Simulation summary

DD-PBE0 on HSE06 geometries run on α-Al2O3, Co interstitial, charge +1, spin 1, about S6 symmetry, nucleus: Al with 6 O at 1.83 to 2.03 Å, 2.81 Å from the atom with the most spin, mean of 6 alike finished: e²qQ/h of ²⁷Al = 2.02 MHz, N↑ − N↓ in the atom's Voronoi cell = -0.002 electrons
DD-PBE0 on HSE06 geometries run on wurtzite AlN (P63mc), Ca on Al's site next to Zn on Al's site, charge 0, spin 1, about C1 symmetry, nucleus: Al with 4 N at 1.86 to 1.88 Å, 5.32 Å from the atom with the most spin finished: e²qQ/h of ²⁷Al = -3.69 MHz, N↑ − N↓ in the atom's Voronoi cell = -0.001 electrons